DFT results

formula & symmetry & system & method & remark & result \\
\hline
HfSn₂S₃Se₃ & No. 146 & - & rVV10 & - & second-order elastic constant C33 32.30 GPa; second-order elastic constant C44 7.39 GPa; Hill-averaged Poisson ratio 0.298 \\
Y₂Te₃ & No. 70 & (010) surface, 12.1 Å film & DFT-PBEsol & - & electron affinity χ 4.38 eV \\
V3SiC & Pnma & (001) surface, 22.2 Å film & rev-vdW-DF2 & - & D(E) averaged from about 0.2 eV below to about 0.2 eV above EF 0.712 states/eV per atom \\
Tl₂Po & No. 143 & - & BEEF-vdW & doubtful & theoretical largest gap near EF 0.359 eV; theoretical occupied-unoccupied gap 0.359 eV \\